[HSE06 hybrid DFT] Sn3Si3GeC3 (Cm) (remark: doubtful: the cell and its end members may not have kept one structure): ΔH_mix relative to Sn3Si4C3 (Cm) and Sn3Ge4C3 (Cm) = 29.75 meV per atom
[DFT (PBEsol)] ordered PtSi0.75Ge1.25 (P-43m): volume per atom = 17.2 Å³/atom
[HISS] magnesium indium selenide (MgIn2Se4) (I-42m), under biaxial strain of -0.8% in the (110) plane (remark: without LO-TO splitting): top zone-centre optical mode = 291 1/cm
[vdW-DF2] Sc2HfS4 (Cmmm): lowest zone-center optical phonon frequency (negative if imaginary) = 92.46 1/cm
[DFT (PBEsol)] ordered Cd0.25Hg0.75Se0.75Te0.25 (Cm): formation enthalpy = -0.25 eV per atom
[r2SCAN meta-GGA] Na2AuAs (Cmcm): formation enthalpy = -0.59 eV per atom
[DFT (PBEsol)] Ti2TaCd (Fm-3m): volume per atom = 17.1 Å³/atom
[DFT-LDA] Sr2SiF8 (C2/m) (remark: doubtful): reciprocal of the direction-averaged inverse hole effective mass = 2.277 mₑ
[DFT (PBEsol)] Rb2PtF4Cl2 (I4/mmm) (remark: without LO-TO splitting): top zone-centre optical mode = 557 1/cm
[LDA+SOC] GeP2 (Pa-3): density of states within about 0.4 eV of the Fermi energy = 0.274 states/eV per atom
[PET-OMat-S (machine-learned potential)] Ta2VC3 (P4/mmm): volume per atom = 10.6 Å³/atom
[PET-MAD-S 1.6 (machine-learned potential)] dicopper oxide (Cu2O) (Pn-3m), (111) biaxial strain, ε∥ = +3%, ε⊥ = 0: elastic strain energy = 17.57 meV per atom, average in-plane stress (tensile positive) = 6.939 GPa